Simulation summary

We ran r2SCAN+D3(BJ)-ATM on the calcium magnesium hydride CaMg₂H₆ (P4/mmm, no. 123) (+0.8% biaxial strain in the (110) plane) and found that its static dielectric constant is 12.0. We ran DFT (PBEsol) on Cd2SrWO6 (C2/m) (remark: doubtful: two programs disagree under PBEsol) and found that its static dielectric constant is 63.2. We ran r2SCAN+D3(BJ)-ATM on Ca4As2ClI (R-3m) and found that its static dielectric constant is 12.4. We ran DFT (PBEsol) on HfTiSi₂S₈ (I4̄m2, no. 119) (-2.25% uniaxial strain along [100], other dimensions held) (remark: doubtful) and found that its static dielectric constant is 18.4. We ran DFT (r2SCAN) on CdGeTeO₆ (P312, no. 149) and found that its static dielectric constant is 10.2. When Li2AgPS4 (I-42m) is calculated with DFT (r2SCAN), the static dielectric constant is 7.4. When Na₄GaI₂Cl₃ (Cm, no. 8) is calculated with DFT (r2SCAN), the static dielectric constant is 13.0. We ran DFT (PBEsol) on alpha-SrSiO₃ (+3.6% biaxial strain in the (001) plane, other dimensions held) and found that its static dielectric constant is 9.7. Experiment gives unstrained SrSiO3 (C2/c) a static permittivity of 7 (approximate value). We ran DFT (PBEsol) on the silver tin fluoride Ag₂SnF₆ (P3̄1m, no. 162) (remark: doubtful) and found that its static dielectric constant is 7.5. We ran DFT (PBEsol) on LiBSnO₄ (I4̄, no. 82) and found that its static dielectric constant is 7.6. We ran DFT (PBEsol) on Lu2PdZnO6 (R-3) and found that its static dielectric constant is 16.4. When gamma-TeO2 (P212121) (+3% shear strain between [010] and [001]) is calculated with DFT (r2SCAN), the static dielectric constant is 15.3. Experimentally, unstrained TeO2 (P41212) has a static permittivity of 23.4 (single crystal, 298 K). We ran DFT (PBEsol) on B-Ta₂O₅ (C2/c, no. 15) and found that its static dielectric constant is 32.5. As measured, Ta2O5 (phase not stated) has a static permittivity of 25 (298 K, approximate). We ran DFT (r2SCAN) on CsNaLiTaS₄ (I4̄, no. 82) (at 4 GPa) and found that its static dielectric constant is 7.2. When BaAl2ZrO6 (P-3m1) is calculated with DFT (PBEsol), the static dielectric constant is 20.0. We ran DFT (PBEsol) on the yttrium scandium indium nitride Y₂Sc₃In₂N₇ (R3m, no. 160) (remark: doubtful) and found that its static dielectric constant is 51.0. We ran DFT (PBEsol) on HfTi2Pt4P4 (I-42m) (remark: doubtful) and found that its static dielectric constant is 21.2. When the potassium sodium scandium selenide KNa₂Sc₃Se₆ (Cm, no. 8) is calculated with DFT (PBEsol), the static dielectric constant is 17.2. We ran DFT (PBEsol) on Mg2AsN3 (Cmc21) and found that its static dielectric constant is 9.1. We ran DFT (r2SCAN) on orthorhombic perovskite YInO₃ (-1.6% biaxial strain in the (010) plane) and found that its static dielectric constant is 21.6. In experiments on unstrained YInO3 (hexagonal, P63cm), the static permittivity is 10 (298 K, impedance analysis). We ran r2SCAN+D3(BJ)-ATM on SnGeSiO6 (P312) (-4.5% biaxial strain in the (0001) plane) and found that its static dielectric constant is 10.4. We ran DFT (PBEsol) on the cesium indium phosphide Cs₃InP₂ (Ibam, no. 72) (remark: doubtful) and found that its static dielectric constant is 13.9. We ran DFT (PBEsol) on the rubidium zinc oxide Rb₂ZnO₂ (I4/mmm, no. 139) and found that its static dielectric constant is 7.0. We ran DFT (PBEsol) on wolframite-type ScNbO₄ (+1% uniaxial strain along [001]) and found that its static dielectric constant is 27.5. We ran DFT (r2SCAN) on the rubidium hafnium bromide Rb₂HfBr₆ (I4/m, no. 87) and found that its static dielectric constant is 7.5. When Y2TeH4 (R-3m) is calculated with r2SCAN+D3(BJ), the static dielectric constant is 17.0. We ran DFT (r2SCAN) on Na2LiRhCl6 (R3) (+1.6% uniaxial strain along [0001]) and found that its static dielectric constant is 5.5. When SiO₂ (P2₁/c, no. 14) (+1.5% biaxial strain in the (100) plane, other dimensions held) is calculated with DFT (PBEsol), the static dielectric constant is 4.0. As measured, unstrained SiO2 (amorphous, fused quartz) has a static permittivity of 3.9 (at 1 MHz). When K₂Na₂SeTe (P4mm, no. 99) is calculated with DFT (PBEsol), the static dielectric constant is 9.4. When the magnesium zinc cadmium telluride MgZnCd₂Te₄ (Amm2, no. 38) is calculated with DFT (PBEsol) (remark: doubtful), the static dielectric constant is 10.8. When Mg₂Sc₂N₂SO (I4/mmm, no. 139) is calculated with DFT (r2SCAN) (remark: doubtful), the static dielectric constant is 344.3. We ran DFT (PBEsol) on the calcium lanthanum tantalum oxide Ca₂LaTaO₆ (R3̄, no. 148) and found that its static dielectric constant is 29.0. Experimentally, Ca(La0.5Ta0.5)O3 (alloy, perovskite, P21/c) has a static permittivity of 23 (ceramic, microwave frequency).